Calculated properties

1. hexagonal Sc3MnAl3Si2 (10-10) (P-62m), 22.8-Å-thick slab: DFT (LDA) (remark: not the ground state; doubtful) work function φ 3.24 eV